- monoclinic ZrO2, N replacing O adjacent to Mg replacing Zr (N(O)–Mg(Zr)), charge +2, spin 1/2, on the O site with 3 Zr at a mean 2.09 Å, about C1 symmetry, nucleus: Zr with 7 O at 2.05 to 2.29 Å, 3.09 Å from the atom with the most spin: PBEsol on HSE06 geometries (remark: the isotropic part lacks core polarization) axial hyperfine parameter b of ⁹¹Zr (defined by A∥ = a + 2b) -3.54 MHz
- ordered Hf0.5Zr0.5O2 [Pc], C replacing O adjacent to C replacing O (C(O)–C(O)), polar orthorhombic phase, Hf and Zr in alternate (001) planes, charge +1, spin 1/2, on the O site with 2 Hf and 2 Zr at a mean 2.19 Å and the O site with 2 Hf and 2 Zr at a mean 2.19 Å, about C1 symmetry, nucleus: Zr with 5 O at 2.04 to 2.25 Å and 2 C at 2.24 to 2.27 Å, 2.24 Å from the atom with the most spin: hybrid DFT (HSE06) (remark: hardly checked against measurements for such a metal; this charge is never the stable one; the orbital term is left out, and may be large; the isotropic part lacks core polarization) axial hyperfine parameter b of ⁹¹Zr (defined by A∥ = a + 2b) -9.83 MHz